{"compound": "Cl atom transfer from adsorbed MoOCl3 to the Si-terminated Mo5Si3(110) surface, leaving MoOCl2*", "method": "r²SCAN+rVV10//rev-vdW-DF2", "remark": "the same calculation in rev-vdW-DF2 missed its lab check; the barrier may be too low, as DFT didn't follow the whole path", "TS energy vs. gas-phase reactant [eV]": -3.40}
{"compound": "conversion of adsorbed 1,3-cyclohexadiene into cyclo[CH2CHCHCHCHCH]* and H* on Ru(0001) precovered with 7.9 CO/nm²", "system": "1.02 nm² cell, chd: 1,3-cyclohexadiene", "method": "rev-vdW-DF2", "remark": "this method missed its lab check on clean surfaces' barriers; any barrier to entering the layer is left out", "TS energy vs. gas-phase reactant [eV]": -1.80}
{"compound": "*MoO2I2 → *MoOI2 + *O on Mo(110) predosed with oxygen to 10.7 atoms nm⁻²", "system": "surface cell area 1.12 nm²", "method": "rev-vdW-DF2", "remark": "this method missed its lab check on clean surfaces' barriers; the layer has a lower arrangement that the search missed; the barrier may be far too high, as the path may not begin at the reactant's lowest pose; the layer rearranges into a higher form than its reference, and a lower one may exist", "TS energy vs. gas-phase reactant [eV]": -2.76, "transition-state energy relative to that on the clean surface, both referenced to the gas phase [eV]": 3.10}
{"compound": "N2O* → NO* + N* on acac-precovered Ir(111) (3.1 acac/nm²)", "system": "1.61 nm² cell, acac: acetylacetonate", "method": "r²SCAN+rVV10//rev-vdW-DF2", "remark": "the same calculation in rev-vdW-DF2 missed its lab check on clean surfaces' barriers; the layer has a lower arrangement that the search missed; the barrier may be far too high, as the path may not begin at the reactant's lowest pose; the search may have missed a lower arrangement of the layer", "TS energy vs. gas-phase reactant [eV]": -0.08}
{"compound": "decomposition of TaBr5* to TaBr4* + Br* over silicon-terminated TaSi2(10-12) with preadsorbed iodine (6.5 atoms/nm²)", "system": "surface cell area 1.53 nm²", "method": "r²SCAN+rVV10//rev-vdW-DF2", "remark": "the same calculation in rev-vdW-DF2 missed its lab check on clean surfaces' barriers; the surface itself rearranges; the layer rearranges into a higher form than its reference, and a lower one may exist; the search may have missed a lower arrangement of the layer; only an estimate, as no saddle converged", "TS energy vs. gas-phase reactant [eV]": 0.82}
{"compound": "reaction Ru(EtCp)2* → Ru(EtCp)* + (EtCp)* on Al-terminated RuAl(100) precovered with 13.6 H per nm²", "system": "surface cell area 1.61 nm²", "method": "r²SCAN+rVV10//rev-vdW-DF2", "remark": "the same calculation in rev-vdW-DF2 missed its lab check on clean surfaces' barriers; any barrier to entering the layer is left out; DFT didn't follow the whole path", "TS energy vs. gas-phase reactant [eV]": -0.19}
{"compound": "reaction cyclo[CH2CH2CH2CH2CH2]* → cyclo[CH2CH2CH2CH2CH]* + H* on Mo/Si-terminated tetragonal MoSi2(110)", "method": "RPBE//rev-vdW-DF2", "TS energy vs. gas-phase reactant [eV]": 1.47}
{"compound": "reaction SiH4* → SiH3* + H* on Si-terminated PtSi(011) (axes b < a < c) precovered with 5.7 F per nm²", "system": "surface cell area 1.58 nm²", "method": "optB88-vdW//rev-vdW-DF2", "remark": "the same calculation in rev-vdW-DF2 missed its lab check on clean surfaces' barriers; the layer has a lower arrangement that the search missed; the surface itself rearranges; counts from the reactant's rearranged layer; any barrier to entering the layer is left out", "TS energy vs. gas-phase reactant [eV]": 0.28}
{"compound": "AlI(ads) → Al(ads) + I(ads) on RhAl(110) (Al/Rh termination) with 7.9 P nm⁻² preadsorbed", "system": "surface cell area 1.01 nm²", "method": "optB88-vdW//rev-vdW-DF2", "remark": "the same calculation in rev-vdW-DF2 missed its lab check on clean surfaces' barriers; the layer has a lower arrangement that the search missed; the surface itself rearranges; counts from the reactant's rearranged layer; the search may have missed a lower arrangement of the layer", "TS energy vs. gas-phase reactant [eV]": -0.84, "transition-state energy relative to that on the clean surface, both referenced to the gas phase [eV]": 1.73}
{"compound": "CoH(PF3)4* → CoH(PF3)3* + PF3* step on a mixed Co/Si-terminated CoSi(100) slab carrying 2.6 co-adsorbed PF3 per nm² beforehand", "system": "surface cell area 1.56 nm²", "method": "RPBE//rev-vdW-DF2", "remark": "any barrier to entering the layer is left out; an earlier saddle may be higher", "TS energy vs. gas-phase reactant [eV]": 1.27}
{"compound": "Al(CH3)2Cl* → Al(CH3)Cl* + CH3* step on a mixed Al/Ni-terminated NiAl(110) slab carrying 8.5 co-adsorbed CO per nm²", "system": "surface cell area 0.94 nm²", "method": "r²SCAN+rVV10//rev-vdW-DF2", "remark": "the same calculation in rev-vdW-DF2 missed its lab check on clean surfaces' barriers; the barrier may be too high, as the path starts above the reactants' lowest state; any barrier to entering the layer is left out", "TS energy vs. gas-phase reactant [eV]": 0.12}
{"compound": "Co(CO)4* → Co(CO)3* + CO* on Si-terminated CoSi2(111) with 5.4 CH3 nm⁻² preadsorbed", "system": "surface cell area 1.12 nm²", "method": "r²SCAN+rVV10//rev-vdW-DF2", "remark": "the same calculation in rev-vdW-DF2 missed its lab check on clean surfaces' barriers; the surface itself rearranges; any barrier to entering the layer is left out; only an estimate, as no saddle converged", "TS energy vs. gas-phase reactant [eV]": -1.62}
{"compound": "Rh(CH2CHCH2)3(a) → Rh(CH2CHCH2)2(a) + CH2CHCH2(a) on Rh(211) precovered with 7.3 × 10¹⁴ CO/cm²", "system": "surface cell area 1.78 nm²", "method": "rev-vdW-DF2", "remark": "this method missed its lab check on clean surfaces' barriers; any barrier to entering the layer is left out", "TS energy vs. gas-phase reactant [eV]": -2.51}
{"compound": "decomposition of adsorbed SiH2Cl2 to adsorbed SiHCl2 and adsorbed H on silicon-terminated C54 TiSi2(111) with 5.9 preadsorbed iodine atoms per square nanometer", "system": "surface cell area 1.36 nm²", "method": "rev-vdW-DF2", "remark": "this method missed its lab check on clean surfaces' barriers; the layer has a lower arrangement that the search missed; the surface itself rearranges; counts from the reactant's rearranged layer; the top may be too high, as its layer is in a higher form than the reactant's", "TS energy vs. gas-phase reactant [eV]": 0.78}
{"compound": "reaction Al(CH3CH(CH2)CH3)3* → Al(CH3CH(CH2)CH3)2* + CH3CH(CH2)CH3* on Al/Sc-terminated Al3Sc(111) precovered with 2.5 (Cp) per nm²", "system": "surface cell area 2.03 nm²", "method": "optB88-vdW//rev-vdW-DF2", "remark": "the same calculation in rev-vdW-DF2 missed its lab check on clean surfaces' barriers; the surface itself rearranges; any barrier to entering the layer is left out", "TS energy vs. gas-phase reactant [eV]": -0.50}
{"compound": "reaction HF* → F* + H* on Ru/Si-terminated CsCl-type RuSi(110) precovered with 10.3 F per nm²", "system": "surface cell area 0.97 nm²", "method": "r²SCAN+rVV10//rev-vdW-DF2", "remark": "the same calculation in rev-vdW-DF2 missed its lab check on clean surfaces' barriers; the layer has a lower arrangement that the search missed; the barrier may be too high, as the path starts above the reactants' lowest state; the surface itself rearranges; counts from the reactant's rearranged layer; the top may be too high, as its layer is in a higher form than the reactant's; the search may have missed a lower arrangement of the layer; may include a further rebuilding of the surface; the layer is metastable; a lower path, on which other bonds change too, may exist", "TS energy vs. gas-phase reactant [eV]": 1.64}
{"compound": "reaction CH3CHCH2* → CH2CHCH2* + H* on Si-terminated IrSi(011) (axes b < a < c) precovered with 5.1 Cl per nm²", "system": "surface cell area 1.57 nm²", "method": "RPBE//rev-vdW-DF2", "remark": "the layer rearranges into a higher form than its reference, and a lower one may exist; any barrier to entering the layer is left out", "TS energy vs. gas-phase reactant [eV]": 1.38}
{"compound": "SiH2Cl2* → SiHCl2* + H* on the Si-terminated tetragonal WSi2(112) surface with 4.8 CH3/nm² preadsorbed", "system": "surface cell area 1.24 nm²", "method": "RPBE//rev-vdW-DF2", "remark": "the surface itself rearranges; the saddle is mainly another motion than the bond's breaking", "TS energy vs. gas-phase reactant [eV]": 2.01, "transition-state energy relative to that on the clean surface, both referenced to the gas phase [eV]": 1.52}
{"compound": "splitting of H2* into 2 H* on Al-terminated Al3Ta(110) with C precoverage of 10.0 per nm²", "system": "surface cell area 1.4 nm²", "method": "optB88-vdW//rev-vdW-DF2", "remark": "the same calculation in rev-vdW-DF2 missed its lab check on clean surfaces' barriers; the surface itself rearranges; counts from the reactant's rearranged layer; may include a further rebuilding of the surface; a lower path may have been missed", "TS energy vs. gas-phase reactant [eV]": 0.36}
{"compound": "Al(Me-amd)I2* → Al(Me-amd)I* + I* on the Al/Ir-terminated IrAl(110) surface", "system": "Me-amd: N,N'-dimethylacetamidinate", "method": "RPBE//rev-vdW-DF2", "remark": "the barrier may be too low, as DFT didn't follow the whole path", "TS energy vs. gas-phase reactant [eV]": -0.41}
{"compound": "reaction Cu(dmap)2* → Cu(CH3N(CH3)CH2CH(CH2)O)(dmap)* + H* on Al-terminated θ-CuAl2(001) precovered with 16.4 H per nm²", "system": "1.83 nm² cell, dmap: 1-dimethylamino-2-propoxide", "method": "r²SCAN+rVV10//rev-vdW-DF2", "remark": "the same calculation in rev-vdW-DF2 missed its lab check on clean surfaces' barriers; the barrier may be far too high, as the path may not begin at the reactant's lowest pose; the surface itself rearranges; the layer rearranges into a higher form than its reference, and a lower one may exist; may include a further rebuilding of the surface", "TS energy vs. gas-phase reactant [eV]": -0.57, "transition-state energy relative to that on the clean surface, both referenced to the gas phase [eV]": 2.53}
{"compound": "Rh(CH2CHCH2)(CO)2* ⟶ Rh(CH2CHCH)(CO)2* + H* on a 7.6 nm⁻² Cl-precovered, Si-terminated RhSi(011) surface (MnP type, b < a < c)", "system": "surface cell area 1.58 nm²", "method": "RPBE//rev-vdW-DF2", "remark": "the layer rearranges into a higher form than its reference, and a lower one may exist; the barrier may be too low, as DFT didn't follow the whole path", "TS energy vs. gas-phase reactant [eV]": 2.87, "transition-state energy relative to that on the clean surface, both referenced to the gas phase [eV]": 2.69}
{"compound": "reaction Ni(CH2CHCH2)2* → Ni(CH2CHCH2)(CH2CHCH)* + H* on Ni-terminated δ-Ni2Si(100) (axes b < a < c) precovered with 4.8 I per nm²", "system": "surface cell area 1.05 nm²", "method": "rev-vdW-DF2", "remark": "this method missed its lab check on clean surfaces' barriers", "TS energy vs. gas-phase reactant [eV]": -0.21}